Simulation summary

1. K3AlP2 (space group Ibam): DFT (PBEsol) formation energy per atom -0.50 eV per atom
2. Y2CN2O2 (space group P-3m1), +3% biaxial strain in the (0001) plane: DFT (PBEsol) (remark: without LO-TO splitting) highest-frequency Γ mode without LO–TO splitting 2112 cm^-1